Calculations on AlZrSr<sub>2</sub>O<sub>6</sub> in I4/mmm with DFT (r2SCAN) yield an a-axis length of 5.608 Å and a lattice parameter c of 7.932 Å.
Calculations on GaPt<sub>4</sub>Si in P4/mmm with DFT (r2SCAN) yield an a-axis length of 4.054 Å and a lattice parameter c of 5.780 Å.